Calculated properties

compound & space group & case & method & remark & result \\
\hline
alpha-Al2O3 & R-3c & F on O's site next to interstitial H, net spin 0 μB at charge +2 and 1 μB at charge +1, in a metastable form at charge +2 & DD-r2SCAN & one charge is never the lowest (negative U); the pair isn't bound at some charges & mass-weighted displacement ΔQ between the charge states (+2/+1) 2.32 amu^½ Å; largest displacement of an atom between the charge states (+2/+1) 0.99 Å \\
reactant complex of the gas-phase protolysis Rh(CH2CHCHCH2)Cp + CH3C(O)OH → Rh(CH2CHCHCH2)(CH3C(O)O) + CpH & - & singlet state & r2SCAN-D4//ωB97X-D3(BJ) & not checked against measurements & enthalpy at 298 K relative to the separated reactants -34.7 kJ/mol \\
amorphous Ga-Zn oxide (Ga:Zn = 2:1) & - & O atom (bonded to 2 Ga and 1 Zn at 1.83 to 1.98 Å) (the higher in coupling of 2 such), defect-free, quenched sample 8 & HSE06 on r2SCAN geometries & such values missed their lab check; a learned potential made the glass & quadrupole coupling C_Q of ¹⁷O 5.65 MHz \\
t-phase HfO2 (space group P42/nmc) with 9.38 cation% Al and 9.38 cation% V & - & 0 GPa, Hf26Al3V3O64 quasirandom supercell, single configuration & r2SCAN & not checked against measurements; the tetragonal cell is distorted, and is tetragonal only on average & shortest edge of the pseudocubic cell 5.006 Å; middle edge of the pseudocubic cell 5.040 Å; longest edge of the pseudocubic cell 5.277 Å \\
thermal ALD of Rh on Rh(111) using Rh(Me-amd)(CO)2 and Al(CH3)3 & - & doses: 10 Pa for 2 s then 100 Pa for 10 s, with 5 s purges, Me-amd: N,N'-dimethylacetamidinate & a mean-field microkinetic model on rev-vdW-DF2 (worse than guessing on published processes) & this model missed its lab check; the model has no sink for the precursor's carbon, so any that stays limits growth; no growth of Rh, with solid C favoured; that may be false, as this functional puts deposition too far uphill & net Rh growth per cycle (200 °C) 0.0076 atoms/nm² \\
pristine TiN(100) & - & Si atom (in C3H10NSi; bonded to N and 3 C) of the adsorbed product of the step SiMe3(NHSiMe3) → SiMe3* + NHSiMe3*, adsorbed at a surface density of 0.86 × 10¹⁴ per cm² & r2SCAN on r2SCAN+rVV10 geometries & the program warned about the relaxation's electronic state; the product may have lower forms & Bader charge of Si (ground state) 2.87 e \\
the reaction Ni(tmeda)Cl* + AlH(CH3)2Cl* → NiH(tmeda)Cl* + Al(CH3)2Cl* on Al-terminated Ni2Al3(10-11) & - & tmeda: tetramethylethylenediamine & harmonic transition-state theory on optB88-vdW//rev-vdW-DF2 & the same calculation in rev-vdW-DF2 missed its lab check on barriers; the barrier may be far too high, as the path may not begin at the reactant's lowest pose & log10 of the forward rate constant in s⁻¹ (200 °C, per site at unit coverages) 0.2; log10 of the forward rate constant in s⁻¹ (300 °C, per site at unit coverages) 2.0; log10 of the forward rate constant in s⁻¹ (400 °C, per site at unit coverages) 3.3; log10 of the backward rate constant in s⁻¹ (300 °C, per site at unit coverages) 3.7 \\
clean Si(100)-p(2×2) asymmetric-dimer surface after addition of 10.2 Cl/nm² & - & one impact of a neutral 35 eV Ar atom, 0° incidence, aimed 0.1 Å from the midpoint of the widest opening between the uppermost atoms, line of flight 0.29 Å from a Cl atom lying 1.1 Å beneath the top and 0.60 Å from a Si atom lying 3.0 Å beneath the top, T_slab = 0 K & r2SCAN molecular dynamics & not checked against measurements; one trajectory, not a mean & kinetic energy of the reflected Ar 0.51 eV; share of its energy that the reflected Ar keeps 1.5 %; exit angle of the reflected Ar (from the normal) 35 degrees; scattering angle of the reflected Ar (from its incident direction) 145 degrees \\
GaP & - & (Si_Ga–O_P) defect complex, charge -1, spin 1/2, about C1 symmetry, nucleus: Ga with 4 P at 2.37 to 2.39 Å, 7.09 Å from the atom with the most spin & HSE06 & this charge is never the stable one & net spin on the atom (in its Voronoi cell) 0.039 electrons; net s spin on the atom (in its PAW sphere) 0.014 electrons; net p spin on the atom (in its PAW sphere) 0.014 electrons; net d spin on the atom (in its PAW sphere) 0.003 electrons \\
a-HfO2 on monolayer WSe2 & - & O atom (bonded to 3 Hf at 2.14 to 2.23 Å; 5.1 Å from the defect's centre; 2.8 Å into the amorphous HfO2 from the interface) at interstitial H (charge -1; 1.2 Å into the amorphous HfO2 from the interface) in a stack & PBEsol ΔSCF on HSE06+D3(BJ) geometries & atoms' shifts narrowly missed their lab check; one small model of the interface & core-level O 1s binding-energy shift (relative to the mean line inside the amorphous HfO2 without the defect) -0.41 eV; initial-state part of the O 1s shift (relative to the mean line inside the amorphous HfO2 without the defect) -0.32 eV; final-state (screening) part of the O 1s shift (relative to the mean line inside the amorphous HfO2 without the defect) -0.09 eV \\
Ru(0001), with a quarter layer of O in hcp hollows (2×2) & - & Br atom (bonded to Si) of intact adsorbed SiBr4, coverage 0.99 per nm² & PBEsol ΔSCF on r2SCAN+rVV10 geometries & its lab check passed, but had no case like this; at best metastable, as a reacted form is lower & core-level Br 3d5/2 binding energy (from the Fermi level, calibrated to one measured line) 69.34 eV \\
molybdenum thermal ALD on the Mo(321) surface by alternating Mo(C6H6)2 and O2 pulses & - & doses: 10 Pa for 2 s then 100 Pa for 10 s, with 5 s purges & a mean-field microkinetic model on r2SCAN+rVV10//rev-vdW-DF2 (worse than guessing on published processes) & this model missed its lab check; the growth of metal is probably false, as such processes give oxides; every site acts as a step edge in the model; the precursor already loosens a ligand as it lands; the model has no sink for the precursor's carbon, so any that stays limits growth; saturation is unsure, as dense layers rebuild the surface; self-limited growth & net Mo growth per cycle (400 °C) 2.8 atoms/nm² \\
SiICH3* → CH3* + SiI* on the Mo/Si-terminated tetragonal MoSi2(110) surface & - & - & optB88-vdW//rev-vdW-DF2 & not checked against measurements & reaction energy (each species adsorbed separately) 0.35 eV \\
amorphous In-Ga-Zn oxide (In:Ga:Zn = 10:1:1) & - & O atom (bonded to 2 In and 1 Zn; 3.95 Å from the defect) at an O vacancy (charge 0; the missing O was bonded to 4 In; nearest metals In at 1.8 Å, In at 2.0 Å, In at 2.4 Å, In at 2.7 Å and In at 3.9 Å) & r2SCAN & not checked against measurements; a learned potential made the glass; with the core hole its sign may differ & initial-state O 1s binding-energy shift (relative to its element's mean in the defect-free film) 0.23 eV; initial-state O 1s binding-energy shift (relative to the same atom without the defect) 0.29 eV \\
monoclinic Ga2O3 & - & (Zn_Ga–Fe_Ga) defect complex, charge 0, spin 2, on the Ga site with 4 O at a mean 1.84 Å and the Ga site with 6 O at a mean 2.00 Å, about C1 symmetry, nucleus: Fe with 6 O at 1.75 to 2.13 Å, part of the defect and with the most spin & DD-PBE0 on HSE06 geometries & transition-metal guests' couplings missed their lab check; the orbital term is left out, and may be large & isotropic ⁵⁷Fe hyperfine coupling a -19.1 MHz; axial ⁵⁷Fe hyperfine coupling b (A∥ = a + 2b) -3.69 MHz \\
amorphous In-Ga-Zn oxide (In:Ga:Zn = 1:2:1) & - & O atom (bonded to 3 Ga at 1.87 to 1.96 Å), defect-free, quenched sample 7 & HSE06 on r2SCAN geometries & such values missed their lab check; a learned potential made the glass & quadrupole coupling C_Q of ¹⁷O 6.14 MHz \\